DFT results

Task: estimate the ωB97M-V//ωB97X-D3(BJ) result for gaseous Sc(NH2)3 (name: triamidoscandium) (remark: the ion is at best metastable).
Answer: Sc 4s share of the extra electron's orbital in the relaxed anion 37 %, Sc 3d share of the extra electron's orbital in the relaxed anion 22 %, share of the extra electron's orbital in the relaxed anion that lies outside the free atoms' occupied shells 37 % and root-mean-square radius of the extra electron's orbital in the relaxed anion 3.1 Å